First-principles data

Task: estimate the BEEF-vdW result for the point defect Pt_Pd (site 1 of 2) in CuPd2Mg in I4/mmm (site fraction 1/16).
Answer: density of states within about 0.4 eV of the Fermi level 0.237 states/eV per atom

Task: estimate the HSE result for the YMg5 (101) surface in P4/mmm (6.7 Å thick film) (remark: doubtful: it includes the strain energy of another functional's geometry).
Answer: surface energy 0.89 J/m²

Q: What does HSEsol give for Cu substituting for Mn (site 1 of 2) in Mn4CoNi15 in P4/mmm (25% Cu)?
A: The density of states within about 0.4 eV of the Fermi level is 0.322 states/eV per atom, the spin polarisation near the Fermi level is -30.71 %, the net spin moment of the cell is 23.96 μB and the largest spin moment on one atom is 3.890 μB.

Task: estimate the r²SCAN result for the point defect Mg_In in InScY2N4 in C2/m (site fraction 1/4).
Answer: lattice constant a 21.97 Å, lattice constant b 3.357 Å, lattice constant c 5.785 Å, mean distance from the doped site to its 6 nearest neighbours 2.390 Å and change in volume per atom -0.553 %

Task: estimate the TM result for a sheet of Zr2SSe2Te in Cm (2 layers).
Answer: density of states within about 0.2 eV of the Fermi level 0.093 states/eV per atom

Q: What does GGA-PBEsol give for the point defect Ga_Sn in SnZrBa2O6 in Fm-3m (site fraction 1/4) (remark: doubtful)?
A: The net spin moment of the cell is 0.294 μB and the largest spin moment on one atom is 0.028 μB.

Q: What does GGA-PBEsol give for AuZnPt4Ni4Sc2 in Pmm2?
A: The volume is 14.5 Å³ per atom.

Task: estimate the r²SCAN result for the neutral point defect V_Fe (7-fold site) in Ga2Fe7Sc3 in C2/m (36-atom host supercell).
Answer: density of states within about 0.4 eV of the Fermi level 0.643 states/eV per atom, spin polarisation near the Fermi level -33.97 %, net spin moment of the cell 38.95 μB and largest spin moment on one atom 2.709 μB